rev-vdW-DF2 run on uncoated RuO2(110) substrate, ordered monolayer of the amine C6H7N (R-NH2 → RNH2*, R = phenyl), molecules packed at 3.4 per nm², 2 to a cell (remark: this kind of calculation missed its lab check; r2SCAN+rVV10's magnetism here may be an artefact; without spin, though the layer may be magnetic) finished: z_max(molecules) − z_max(uncoated surface), excluding H atoms = 3.8 angstrom
rev-vdW-DF2 run on bare (0001)-oriented cobalt surface, ordered monolayer of the thiol C18H38S (R-SH → RS* + ½ H2, R = octadecyl), molecules packed at 4.76 per nm², 1 to a cell (remark: this kind of calculation missed its lab check) finished: z_max(molecules) − z_max(uncoated surface), excluding H atoms = 20.1 angstrom
rev-vdW-DF2 run on bare (100)-oriented copper surface, ordered monolayer of the sulfonic acid C4H10O3S (R-SO3H → RSO3* + ½ H2, R = butyl), molecules packed at 4.51 per nm², 2 to a cell (remark: this kind of calculation missed its lab check) finished: z_max(molecules) − z_max(uncoated surface), excluding H atoms = 7.0 angstrom
rev-vdW-DF2 run on bare (111)-oriented platinum surface, ordered monolayer of the phosphonic acid C18H39O3P (R-PO(OH)2 → RPO3* + H2, R = octadecyl), molecules packed at 5 per nm², 1 to a cell (remark: this kind of calculation missed its lab check) finished: z_max(molecules) − z_max(uncoated surface), excluding H atoms = 22.4 angstrom
rev-vdW-DF2 run on pristine α-Al2O3(1-102), ordered monolayer of the carboxylic acid C5H10O2 (R-COOH → RCOO* + H*, R = butyl, H* on a surface anion), molecules packed at 4.11 per nm², 1 to a cell (remark: this kind of calculation missed its lab check) finished: z_max(molecules) − z_max(uncoated surface), excluding H atoms = 5.8 angstrom
rev-vdW-DF2 run on bare AlN(10-10), ordered monolayer of the carboxylic acid C19H38O2 (R-COOH → RCOO* + H*, R = octadecyl, H* on a surface anion), 4.32 molecules per nm², 2 per cell (remark: this kind of calculation missed its lab check) finished: z_max(molecules) − z_max(uncoated surface), excluding H atoms = 20.7 angstrom
rev-vdW-DF2 run on uncovered (10-10) surface of hexagonal wurtzite-type ZnO, ordered monolayer of the amine C4H11N (R-NH2 → RNH2*, R = butyl), molecules packed at 4.47 per nm², 3 to a cell (remark: this kind of calculation missed its lab check) finished: z_max(molecules) − z_max(uncoated surface), excluding H atoms = 5.2 angstrom
rev-vdW-DF2 run on bare (111)-oriented iridium surface, ordered monolayer of the carboxylic acid C12H25NO2 (R-COOH → RCOO* + ½ H2, R = 11-aminoundecyl), molecules packed at 4.49 per nm², 2 to a cell (remark: this kind of calculation missed its lab check) finished: z_max(molecules) − z_max(uncoated surface), excluding H atoms = 14.7 angstrom
rev-vdW-DF2 run on bare tetragonal SrTiO3(001), SrO-ended, ordered monolayer of the phosphonic acid C10H6F17O3P (R-PO(OH)2 → RPO3H* + H*, R = 1H,1H,2H,2H-perfluorodecyl, H* on a surface anion), molecules packed at 2.2 per nm², 2 to a cell (remark: this kind of calculation missed its lab check; protons moved, so the layer isn't quite the equation's product; includes a rearrangement of the surface) finished: z_max(molecules) − z_max(uncoated surface), excluding H atoms = 11.2 angstrom
rev-vdW-DF2 run on bare (111)-oriented silver surface, ordered monolayer of the carboxylic acid C11H5F17O2 (R-COOH → RCOO* + ½ H2, R = 1H,1H,2H,2H-perfluorodecyl), molecules packed at 2.32 per nm², 1 to a cell (remark: this kind of calculation missed its lab check) finished: z_max(molecules) − z_max(uncoated surface), excluding H atoms = 10.7 angstrom
rev-vdW-DF2 run on bare (110)-oriented molybdenum surface, ordered monolayer of the phosphonic acid C6H2F5O3P (R-PO(OH)2 → RPO3H* + ½ H2, R = pentafluorophenyl), molecules packed at 3.58 per nm², 2 to a cell (remark: this kind of calculation missed its lab check) finished: z_max(molecules) − z_max(uncoated surface), excluding H atoms = 8.6 angstrom
rev-vdW-DF2 run on clean hexagonal La2O3(0001) slab, ordered monolayer of the sulfonic acid C12H26O3S (R-SO3H → RSO3* + H*, R = dodecyl, H* on a surface anion), molecules packed at 3.74 per nm², 2 to a cell (remark: this kind of calculation missed its lab check; includes a rearrangement of the surface) finished: z_max(molecules) − z_max(uncoated surface), excluding H atoms = 13.2 angstrom
rev-vdW-DF2 run on bare (111)-oriented rhodium surface, ordered monolayer of the carboxylic acid C13H23F3O2 (R-COOH → RCOO* + ½ H2, R = 12,12,12-trifluorododecyl), molecules packed at 4.6 per nm², 2 to a cell (remark: this kind of calculation missed its lab check) finished: z_max(molecules) − z_max(uncoated surface), excluding H atoms = 17.0 angstrom
rev-vdW-DF2 run on α-quartz SiO2(10-10) with 7.6 vicinal silanols per nm², ordered monolayer of the aminosilane C8H21NSi (O-H* + R-SiMe2(NMe2) → O-SiMe2R* + HNMe2, R = butyl), molecules packed at 2.55 per nm², 2 to a cell (remark: this kind of calculation missed its lab check) finished: z_max(molecules) − z_max(uncoated surface), excluding H atoms = 6.0 angstrom